Calculated properties

* Be₄CdS₅ [I-4m2]: PBEsol0 theoretical band gap 4.4 eV
* Ca6SiGeO2 [Imm2]: SCAN (remark: doubtful: it includes the strain energy of another functional's geometry) energy of formation -1.7 eV/atom
* ZnCd₂S₂Se [P1]: DFT (LDA) volume 20 Å³/atom
* YNi [Pm-3m]: DFT (r2SCAN) (remark: doubtful: two programs disagree under PBEsol) electron-phonon coupling constant λ 0.296
* K₂YBiSe₄ [P2/m]: DFT (PBEsol) mean electronic relative permittivity 7.045, long-wavelength refractive index (mean over directions) 2.654
* Au3Pd2In [P-6m2]: DFT (PBEsol) lowest optical phonon at the zone centre (negative if imaginary) 36.96 cm⁻¹
* YScTe [P4/nmm]: SOGGA volume 24 Å³/atom
* RuPtGa₂ [P4/mmm]: DFT (PBEsol) elastic Debye temperature 326.3 K
* Ga2AsP [Cmmm]: hybrid DFT (HSE06) highest zone-centre vibration of the computed cell 389.1 cm⁻¹, energy of mixing from GaAs and GaP in the P42/mnm structure 4.341 meV/atom
* fluorite-type SrCl₂, -2.4% uniaxial strain along [110]: PBEsol+D3(BJ) lowest optical phonon at the zone centre (negative if imaginary) 147.9 cm⁻¹
* Cs2TaOBr3Cl2 [Fmm2]: TM hole mass (harmonic mean over directions) 1.071 m_e, energy of mixing from Cs2TaOCl5 and Cs2TaOBr5 in the I4mm structure 0.864 meV/atom
* NaMoAl₂F₆ [Fm-3m]: DFT (r2SCAN) largest spin moment on one atom 1.953 μB
* ordered InAs₀.₄Sb₀.₆ [I-4m2]: hybrid DFT (HSE06) theoretical band gap 0.2 eV; vs experiment: InAs0.4Sb0.6 (alloy, F-43m): optical gap 0.1 eV (298 K, approximate composition of gap minimum; may be raised by Moss-Burstein shift, optical absorption)
* NaAgMgSnS₄ [I-4]: hybrid DFT (HSE06) mean electron mass 0.29 m_e
* ordered GeS₁.₅Se₀.₅ [Pm]: r2SCAN+rVV10 mean distance from the Ge site to its 6 nearest neighbours 2.444 Å
* NbCu2 [Immm], on the lattice of NbPd2: WC density of states within about 0.2 eV of the Fermi level 0.754 states/eV per atom, mean Fermi velocity 3.452 10⁵ m/s
* VCu [Pm-3m]: OFR2 energy of formation 0.3 eV/atom
* MnTe [Cmc2₁], +2.4% uniaxial strain along [100], other dimensions held: DFT (LDA) largest spin moment on one atom 4.510 μB; vs experiment: unstrained MnTe (NiAs type, P63/mmc): ordered moment 5 μB (for Mn)
* Al₃BP₃As [Pmm2], +1.5% biaxial strain in the (001) plane: GFN1-xTB (tight binding) energy relative to the unstrained cell 3.021 meV/atom, mean in-plane stress, positive in tension 1.662 GPa
* In₂AlAs₃ [Cmc2₁]: HSEsol theoretical smallest direct gap 1.088 eV
* Ba₂TiTaO₆ [Fm-3m]: DFT (r2SCAN) density of states within about 0.2 eV of the Fermi level 0.233 states/eV per atom, shear modulus (Hill average) 107.2 GPa, Young's modulus (Hill average) 268.2 GPa, elastic constant C11 322.6 GPa, elastic constant C12 107.9 GPa, elastic constant C44 107.1 GPa
* SnPAsO₆ [P312]: DFT (r2SCAN) mean electron mass 0.42 m_e
* CaRhSn3 [I4mm]: DFT (r2SCAN) resistivity from phonons at 300 K (in the basal plane) 43.33 μΩ cm, resistivity from phonons at 300 K (along c) 27.13 μΩ cm, electron-phonon coupling constant λ 0.517, electrons' mean free path at 300 K 6.436 nm
* Ti₂VMoN₂ [Imm2]: DFT (r2SCAN) lattice constant a 4.026 Å, lattice constant b 4.244 Å, lattice constant c 8.345 Å, density 6.304 g/cm³, mean distance to the nearest neighbour 2.002 Å
* In₄AlGaN₆ [Pm], -1% uniaxial strain along [100]: GFN1-xTB (tight binding) energy relative to the unstrained cell 0.455 meV/atom, uniaxial stress, positive in tension -0.936 GPa
* K4PdP2S8 [P-1]: DFT (r2SCAN) volume 26 Å³/atom
* Ga3Al2As4Sb [Imm2]: DFT (r2SCAN) (remark: without LO-TO splitting) top optical phonon 379 cm-1
* Au₂AgIn₂Sn [P-4m2], -1.5% biaxial strain in the (001) plane: hybrid DFT (HSE06) lowest optical phonon at the zone centre (negative if imaginary) 40.82 cm⁻¹
* AgAl [P4/nmm]: DFT (PBEsol) density of states within about 0.4 eV of the Fermi level 0.242 states/eV per atom, highest zone-centre vibration of the computed cell 302.4 cm⁻¹
* LaSc2Cu [P4mm], on the lattice of LaY2Cu: HSE12s density of states within about 0.2 eV of the Fermi level 1.496 states/eV per atom, mean Fermi velocity 1.675 10⁵ m/s
* SnS₂ [Pnnm]: hybrid DFT (HSE06) volume 27 Å³/atom
* HfTi2InB [P4/mmm]: hybrid DFT (HSE06) (remark: without LO-TO splitting) top optical phonon 695 cm-1